aqueous [Pb(NH3)5]²⁺, roughly square pyramidal, singlet; B3LYP-D4/C-PCM with no outer waters; max. harmonic vib. freq. 3579 cm-1
bare Ru(0001), reaction HfCl4 → HfCl3* + Cl* at a full inhibitor layer of methanesulfonic acid (bound by MeSO3H → CH3SO3* + ½ H2; 5.7 per nm²), 1.57 nm² cell; r²SCAN+rVV10 (remark: includes a rearrangement of the surface; the inhibitors move aside, over an unknown barrier); dTS(Hf–Cl), reacting atoms 2.54 Å; dTS(Cl–Ru), reacting atoms 3.22 Å